Simulation summary

[DFT (PBEsol)] intermetallic WRh6Sn [P4/mmm, no. 123]: formation energy from the elements = -0.33 eV/atom
[N12] Ge2 S2 Te1 [Cc, no. 9]: formation energy from the elements = -0.16 eV/atom
[DFT (r2SCAN)] V2MoSi [Ama2]: formation energy from the elements = -0.52 eV/atom
[HSE06+D3(BJ)] Ag2 Cl1 H1 O1 [P4mm, no. 99]: formation energy from the elements = -0.50 eV/atom
[DFT (LDA)] Br2 I4 In1 Rb2 Sc1 [P-1, no. 2]: formation energy from the elements = -1.66 eV/atom
[hybrid DFT (HSE06)] La3Bi2S [Immm]: formation energy from the elements = -1.59 eV/atom
[DFT (PBEsol)] intermetallic LiSrBi [P63/mmc, no. 194]: formation energy from the elements = -0.86 eV/atom
[PET-MAD-S 1.6 (machine-learned potential)] SrSnF6 [R-3]: formation energy from the elements = -3.34 eV/atom
[vdW-DF-C09] C1 N1 V1 Zr1 [P4/nmm, no. 129] (remark: doubtful: it includes the strain energy of another functional's geometry): formation energy from the elements = -1.31 eV/atom
[SevenNet-0 (machine-learned potential)] CsTlGeCl5Br [Imm2]: formation energy from the elements = -1.23 eV/atom
[hybrid DFT (HSE06)] Pb3SnO [Pm-3m]: formation energy from the elements = -0.21 eV/atom
[DFT (LDA)] magnesium hafnium nitride (MgHfN2) [I41/amd, no. 141]: formation energy from the elements = -1.83 eV/atom
[rev-vdW-DF2] magnesium zinc lanthanum nitride (MgZnLa4N4) [Cmmm, no. 65] (remark: doubtful: it includes the strain energy of another functional's geometry): formation energy from the elements = -1.11 eV/atom
[DFT (PBEsol)] Al1 As1 Ga1 In1 P2 [Cm, no. 8]: formation energy from the elements = -0.35 eV/atom
[DFT (PBEsol)] magnesium zinc sulfide (Mg2Zn5S7) [R3m, no. 160]: formation energy from the elements = -0.99 eV/atom
[DFT (r2SCAN)] Cu2 Ga2 S1 Se2 Te1 [C2, no. 5]: formation energy from the elements = -0.54 eV/atom
[r2SCAN+rVV10] Ca1 H1 O2 V1 [P4/mmm, no. 123] (remark: not the ground state; doubtful): formation energy from the elements = -2.22 eV/atom
[BEEF-vdW] YZrZn2 [Amm2] (remark: doubtful: it includes the strain energy of another functional's geometry): formation energy from the elements = -0.20 eV/atom
[DFT (r2SCAN)] As3 In6 P1 Sb2 [P3m1, no. 156]: formation energy from the elements = -0.30 eV/atom
[OFR2] calcium nickel phosphide (Ca2Ni3P4) [P-4m2, no. 115] (remark: doubtful: it includes the strain energy of another functional's geometry): formation energy from the elements = -0.87 eV/atom
[DFT (PBEsol)] Br1 Cl3 Li1 Rb1 Tl2 [Pm, no. 6]: formation energy from the elements = -1.37 eV/atom
[DFT (LDA)] As1 Cu3 Se2 Te2 [C2, no. 5] (remark: doubtful: it includes the strain energy of another functional's geometry): formation energy from the elements = -0.04 eV/atom
[hybrid DFT (HSE06)] intermetallic BaPtGa [P4/nmm, no. 129] (remark: doubtful: it includes the strain energy of another functional's geometry): formation energy from the elements = -0.76 eV/atom
[PET-OMAD-S (machine-learned potential)] barium lead sulfide (BaPbS2) [Pm, no. 6]: formation energy from the elements = -1.33 eV/atom